Ga3Ge2IrScY2 (Amm2) was studied in DFT (PBEsol), where its atomic volume equals 18.4 Å^3/atom.